First-principles data

Formula, Symmetry, Case, Method, Remark, Result
amorphous In-Ga-Zn oxide (In:Ga:Zn = 3:1:1), -, "O atom (bonded to 2 In, 1 Ga and 1 Zn; 2.63 Å from the defect) at an O vacancy (charge 0; the missing O was bonded to 2 In, 1 Ga and 1 Zn; nearest metals Ga at 1.4 Å, In at 2.0 Å, In at 2.2 Å, Zn at 2.6 Å and Ga at 3.2 Å)", r2SCAN, such values missed their lab check; a learned potential made the glass; it may ionize in a larger cell, ¹⁷O quadrupole coupling constant (C_Q) -2.34 MHz; EFG asymmetry parameter η 0.83
amorphous In-Ga-Zn oxide (In:Ga:Zn = 2:1:2), -, "O atom (neighbours Zn at 1.96 Å (which has 4 O), Zn at 2.09 Å (4 O), In at 2.18 Å (5 O), In at 2.20 Å (5 O)), defect-free, quenched sample 5, 1 eV broadening, energy scale calibrated to ZnO's measured peak", r2SCAN with a full core hole, such values missed their lab check; a learned potential made the glass, "E_onset (O K-edge, σ = 0.25 Mb) 531.58 eV; absorption-weighted mean photon energy ⟨E⟩ at the O K edge from 528 to 548 eV 538.26 eV; energy of the 1st of 3 peaks in the oxygen K-edge X-ray absorption spectrum 533.6 eV; O K-edge absorption peak energy (2nd of 3 peaks) 535.7 eV; O K-edge photoabsorption peak location (no. 3 of 3) 539.3 eV"
clean Ge(3 ML)/Si(001)-(2×1), -, "reaction SiH4(g) → SiH3* + H* (dissociative adsorption) at the two atoms of one dimer (bare Ge and bare Ge), 2.36 nm² supercell", r2SCAN+rVV10, this method missed its lab check on barriers, "activation barrier relative to the adsorbed state 0.68 eV; ΔE‡ measured from the infinitely separated reactants 0.29 eV; reverse reaction barrier 1.79 eV; E_a,overall (largest energy increase from any state to a later one) 0.68 eV"
exchange reaction InF3(g) + SiH2Cl2(g) → InHF2(g) + SiHCl2F(g), -, -, transition-state theory with Eckart tunneling on PBE0-D3(BJ)//ωB97X-D3(BJ), "not checked against measurements; overstated, as the saddle lies below the reactants", common logarithm of the high-pressure limiting rate coefficient in cm³ molecule⁻¹ s⁻¹ at 100 °C -13.1; common logarithm of the high-pressure limiting rate coefficient in cm³ molecule⁻¹ s⁻¹ at 200 °C -13.4; common logarithm of the high-pressure limiting rate coefficient in cm³ molecule⁻¹ s⁻¹ at 300 °C -13.6; common logarithm of the high-pressure limiting rate coefficient in cm³ molecule⁻¹ s⁻¹ at 400 °C -13.7
"Si(100)-(2×1), with one H on each dimer atom", -, "one impact of a neutral 25 eV Xe atom, incident along the normal, on a line that passes 1.92 Å from Si 1.2 Å below the top and 0.14 Å from Si 2.5 Å below the top, slab at 0 K, depths below the host's highest atom, negative above it", r2SCAN molecular dynamics, "one trajectory, not a mean", r(projectile–nearest atom) at t = 1.3 fs 3.38 Å; r(projectile–nearest atom) at t = 11.6 fs 3.07 Å; r(projectile–nearest atom) at t = 22.3 fs 2.90 Å; r(projectile–nearest atom) at t = 33.1 fs 2.92 Å; r(projectile–nearest atom) at t = 44.1 fs 2.83 Å; r(projectile–nearest atom) at t = 55.1 fs 2.48 Å
clean a-InGaZnO4 slab, -, "F atom (in ClF2; bonded to Cl, and to In of the surface) of reacted ClF3 (split into ClF2 (on In and O) and F (on Zn)), 0.86 nm⁻² coverage", r2SCAN ΔSCF on r2SCAN+rVV10 geometries, "not checked against measurements; one small patch, and a learned potential made the glass; other products may be lower; less sure, as electrons probably drifted into a level that the hole pulls down", "core-level F 1s binding-energy shift relative to F bonded to Cl in gaseous ClF3, a mean over 3 such atoms -2.24 eV; final-state part of the F 1s XPS binding-energy shift relative to F bonded to Cl in isolated ClF3, mean over 3 such atoms -1.84 eV"
α-quartz SiO2, P3221, "Zr on Si's site next to interstitial O, net spin 0 μB at charge 0 and 1 μB at charge -1", HSE06 + one-dimensional multiphonon theory, "a lower electronic state was found; other routes probably dominate; such values missed their lab check badly, and real capture can be far faster", "direct multiphonon hole capture cross-section at 300 K, charge state -1 1.1e-15 cm²; direct multiphonon hole capture cross-section at 150 K, charge state -1 1.4e-15 cm²; direct multiphonon hole capture cross-section at 450 K, charge state -1 1.4e-15 cm²; direct multiphonon hole capture coefficient at 300 K for the defect in charge state -1 6.4e-09 cm³/s; E_a of the hole-capture cross-section σ_p(T) around 300 K (initial charge state q = -1) 0.01 eV"
"loss of one H atom from adsorbed HCOOH to the Ru(10-15) surface, leaving HCOO* and H*, at a CO precoverage of 8.9 per nm²", -, supercell area of 1.35 nm², optB88-vdW//rev-vdW-DF2, the same calculation in rev-vdW-DF2 missed its lab check on clean surfaces' barriers; the search may have missed a lower arrangement of the layer, "transition-state energy relative to the separately adsorbed products 1.04 eV; coverage-induced shift of the transition-state energy from its clean-surface value, both relative to the gas phase 0.46 eV"
monoclinic zirconium(IV) oxide, -, "O self-interstitial (O(i)), total magnetization (μB): 1 for q = -1, 0 for q = -2", HSE06 + one-dimensional multiphonon theory, "one charge is never the lowest (negative U); the host also self-traps holes; from an extrapolated curve; near or past the s-wave limit, so it only shows fast capture; such values missed their lab check badly, and real capture can be far faster", "direct multiphonon hole capture cross-section at 300 K, charge state -2 1.1e-14 cm²; direct multiphonon hole capture cross-section at 150 K, charge state -2 1.4e-14 cm²; direct multiphonon hole capture cross-section at 450 K, charge state -2 9.9e-15 cm²; direct multiphonon hole capture coefficient at 300 K for the defect in charge state -2 6.9e-08 cm³/s; E_a of the hole-capture cross-section σ_p(T) around 300 K (initial charge state q = -2) -0.01 eV"
S-substituted polar orthorhombic HfO2 (Pca2_1) with S on 1.56% of the anion sites, -, "Hf32O63S cell, zero applied stress, homogeneous P reversal with polar → spacer and spacer → polar layer transformation", LDA, not checked against measurements, ΔE_sw (switching barrier) 124.4 meV per formula unit; total energy change on polarization reversal with the dopant configuration frozen 24.4 meV per formula unit; spontaneous polarization P_s (half the switched charge along c) 56.7 μC/cm²
baddeleyite-type hafnium(IV) oxide, -, "La on the Hf site paired with a H interstitial (La(Hf)–H(i)), charge -2, atom: Hf with 7 O at 1.98 to 2.33 Å and 1 H at 2.10 Å, 2.1 Å from the defect", r2SCAN, -, ground-state Bader charge of Hf 2.59 e; Bader charge difference Δq of Hf (defective minus pristine crystal) -0.06 e
tetragonal rutile tin(IV) oxide, -, "vanadium on the Sn site, ground-state structure at each charge state q", HSE06, the supercell may bias an open shell's anisotropy; not checked against measurements, "slope of the defect formation energy versus biaxial strain in the (001) plane (tensile positive) for charge state 0 108 meV/%; slope of defect formation energy vs. axial tensile strain, uniaxial stress in the [100] direction, q = 0 23 meV/%"
monoclinic (P21/c) ZrO2 with Sc on 6.25% of cation sites and H on 3.12% of anion sites, -, "no applied stress, one SQS realization with cell contents Zr30Sc2O62H2", HSE06 on r2SCAN+rVV10 geometries, not checked against measurements, ΔE vs. Pca2_1 -68.4 meV per formula unit
wurtzite aluminium nitride, -, "B on the Al site paired with a missing N atom (B(Al)–v(N)), charge +2, spin 1/2, about Cs symmetry, nucleus: Al with 4 N at 1.88 to 1.91 Å, 3.0 Å from the atom with the most spin, mean of 2 alike", HSE06, the isotropic part lacks core polarization, ²⁷Al isotropic hyperfine coupling constant 11.4 MHz; axial part b of the aluminum-27 hyperfine interaction (A∥ = A_iso + 2b) 0.86 MHz
"gas-phase electron-impact dissociative ionization of MoCl5·THF to MoCl5⁺ + neutral THF, with 2 electrons outgoing", -, thf: tetrahydrofuran, PBE0-D3(BJ)//ωB97X-D3(BJ), not checked against measurements, thermochemical threshold at 0 K 10.01 eV
formation of CH3CHI* and H* from CH3CH2I* on the Mo(110) slab with EtCp preadsorbed at a surface density of 2.3 nm⁻², -, supercell area of 1.75 nm², r2SCAN+rVV10//rev-vdW-DF2, the same calculation in rev-vdW-DF2 missed its lab check on clean surfaces' barriers; a reactant or product has no intact minimum; further bonds break past the saddle, "forward barrier E_a,fwd, referenced to the adsorbed reactant 1.02 eV"
TiC(100)-supported Nb_2 cluster (bare support), -, "lowest total energy among the structures sampled, no cluster-surface reaction", r2SCAN+rVV10, this method missed its lab check, binding energy per atom relative to isolated adatoms (positive = bound) 0.38 eV; detachment energy of one atom to an isolated adatom 0.76 eV; per-atom energy with the bulk metal as zero 1.84 eV; binding energy per atom relative to free atoms (positive = bound) 4.92 eV
pristine (0001) facet of α-phase Al2O3, -, "surface Al atom (bonded to 3 O, and to Cl of the adsorbate; 0.5 Å above the adsorbate-free surface's top heavy atom) beside reacted SiMe2Cl2 (split into C2H6ClSi (on O) and Cl (on Al)), 0.73 nm⁻² coverage", PBEsol ΔSCF on r2SCAN+rVV10 geometries, "its lab check passed, but had no case like this; other products may be lower", Al 2p3/2 binding energy shift relative to the substrate peak -0.65 eV
diamond (Fd-3m) with Te_C defects at a concentration of 2.8×10²¹ cm⁻³ (site fraction 1.56%), -, "neutral dopants in a periodic supercell, lattice constants fixed at the undoped r2SCAN values, 3m site symmetry, without SOC", r2SCAN, "not checked against measurements; another form is close in energy, and other methods may prefer it", "change in VBM energy due to doping, with the host atom cores as reference 0.088 eV; Bloch character retained by the valence band edge 90 %; percentage contribution of tellurium to the valence band maximum (VBM) 5.9 %"
germanium (100) surface in the 2×1 reconstruction with one hydrogen atom at each end of every dimer, -, "etch step (*Ge)2(*GeH)GeCl + H2O(g) → (*Ge)2GeCl(OH) + *GeH2 (H2O breaking the Ge-Ge dimer bond), cell area 1.28 nm²", r2SCAN+rVV10, -, "difference in outward supercell dipole between the transition state and the starting surface (TS minus surface) 0.40 e Å; Hirshfeld atomic charge q(O) of the reacting atom at the TS -0.17 e; Hirshfeld atomic charge q(H) of the reacting atom at the TS 0.10 e; outward dipole moment of the cell with the products adsorbed, relative to the unreacted surface 0.16 e Å"
SiCH3* → CH3* + Si* on θ-CuAl2(101) (Al/Cu-terminated), -, -, harmonic transition-state theory on optB88-vdW//rev-vdW-DF2, the same calculation in rev-vdW-DF2 missed its lab check on barriers, "log10(k_1/s⁻¹), forward step, T = 200 °C 2.7; log10(k_1/s⁻¹), forward step, T = 300 °C 4.3; log10(k_1/s⁻¹), forward step, T = 400 °C 5.5; log10 k_b (s⁻¹ per site, unit coverages) at 300 °C 4.6"
hafnon (hafnium(IV) silicate), -, "B on the Si site paired with F on the O site (B(Si)–F(O)), charge +1, spin 1/2, about Cs symmetry, nucleus: O with 1 B at 1.35 Å and 2 Hf at 2.19 to 2.31 Å, 2.41 Å from the atom with the most spin, mean of 2 alike", r2SCAN on HSE06 geometries, in a test radical the isotropic part was over 25% off the all-electron value, isotropic ¹⁷O hyperfine constant A_iso -9.42 MHz; anisotropic part b of the ¹⁷O hyperfine interaction (A∥ = a_iso + 2b) -16.2 MHz
"fluorinated anatase TiO2 (001) surface bearing 4.7 terminal F/nm², after 1.6 O/nm² were each substituted by 2 F", -, 1.28 nm² supercell, r2SCAN+rVV10, "a rebuilt layer, which a real surface needn't reach", "HOMO level of the slab's upper half relative to vacuum -8.91 eV; lowest unoccupied state in the upper half of the slab, referenced to the vacuum level -6.11 eV"
RuAl(110)-supported Nb_5 cluster (bare support), -, "lowest total energy among the structures sampled, no cluster-surface reaction", r2SCAN+rVV10, this method missed its lab check; the program warned about an electronic state; the slab's magnetism may be an artefact, "binding energy per atom relative to isolated adatoms (positive = bound) 0.04 eV; detachment energy of one atom to an isolated adatom 0.33 eV; per-atom energy with the bulk metal as zero 0.39 eV; binding energy per atom relative to free atoms (positive = bound) 6.37 eV; E_3 + E_2 − E_N (adsorbed clusters, N the total number of atoms) 0.96 eV"
4H-SiC, P63mc, "Al on Si's site next to C on Si's site, 4H polytype, charge 0, spin 1/2, on the quasi-cubic site of Si and the quasi-cubic site of Si, about C1 symmetry, nucleus: C with 1 C at 1.68 Å and 3 Si at 1.93 to 1.94 Å, 2.6 Å from the atom with the most spin", r2SCAN on HSE06 geometries, in a test radical the isotropic part was over 25% off the all-electron value, "carbon-13 contact hyperfine coupling 25.6 MHz; dipolar part of the ¹³C hyperfine interaction, (A∥ − A_iso)/2 5.81 MHz"
pristine (10-10) surface of wurtzite ZnO, -, "ordered monolayer of the carboxylic acid C5H10O2 (R-COOH → RCOO* + H*, R = butyl, H* on a surface anion), surface density 3.98 molecules per nm², 2 in each cell", rev-vdW-DF2, this kind of calculation missed its lab check; such changes were mostly too negative, "change in work function after coating, taken as the vacuum-level step with band bending neglected -0.56 eV"
gas-phase dissociative electron attachment e⁻ + YCl2(NEt2) → YCl(NEt2)⁻ (rearranged) + Cl, -, -, PBE0-D3(BJ)//ωB97X-D3(BJ), not checked against measurements, thermochemical threshold at 0 K 4.45 eV
intact O site in the near-interface region of HfO2 on Si(001), -, "0.1 Å into the amorphous HfO2 from interface 2, the lower (001) face of Si against HfO2, total charge +1, reaction: H in a bond of the channel → H on the interface's O", r2SCAN, one path at one site in one model; an end point may not be fully relaxed; the path dips below its end; not checked against measurements, energy of reaction (final minus initial state) 0.52 eV
gaseous SeCl(NiPr2)⁻, -, "doublet, in loosely held pieces, anion of: chloro(diisopropylamido)selenium", ωB97X-D3(BJ), -, zero-point energy correction 5.362 eV
"Ti in fcc Al: grain-boundary diffusion, Σ9 (221)[1-10] symmetric tilt", -, -, RPBE, the same calculation in r2SCAN missed its lab check, substitutional Ti energy relative to the most stable Ti site there 0.00 eV; substitutional titanium–aluminum vacancy pair energy relative to the most stable titanium state there 0.24 eV; ΔE of the Ti interstitial or interstitialcy vs. the most stable Ti configuration there 0.54 eV
wurtzite ZnO containing 25 at.% beryllium relative to total cations, -, "(0001) film, +3% biaxial strain, one Zn36Be12O48 SQS, lowest-barrier unconstrained switching path found, 48 f.u.", r2SCAN+rVV10, -, V/N_cation at the transition state 21.47 Å³; c/a ratio at the saddle point 1.540; calculated band gap (at the transition state) 2.0 eV
amorphous Si3N4 with 4.3 NH2 and 4.3 NH per nm², -, "band of the antisymmetric N-H stretch of NH2 bonded to Si (the lower in wavenumber of 2 such; one mode per cell) at the reacting site after the step N-H* + SiMe3(NMe2) → N-SiMe3* + HNMe2, 1.2 nm² cell", PBEsol, "one small patch, and a learned potential made the glass; the product may have lower forms", average interatomic distance in the bonds that stretch 1.025 Å